Simulation summary

Task: estimate the r2SCAN result for Ru-site Mn in the Σ5 (310)/[001] symmetric tilt GB of RuAl with the CsCl structure (1.18 at/nm² of solute) (remark: not checked against measurements).
Answer: segregation energy from the same sort of site in bulk RuAl (negative if bound) (most stable site) -0.40 eV